Computed values

crystal & system & method & result \\
\hline
kesterite AgCuZnSnSe$_4$ & Al replacing Sn & DFT-HSE06 & acceptor ionization energy (0/-1) 0.03 eV; (0/-1) charge transition level below the CBM 0.76 eV \\
monoclinic Ga$_2$O$_3$ & pair made of Al replacing Ga and S replacing O & DFT-HSE06 & (+2/0) charge transition level above the VBM 1.59 eV; (+2/0) charge transition level below the CBM 2.60 eV \\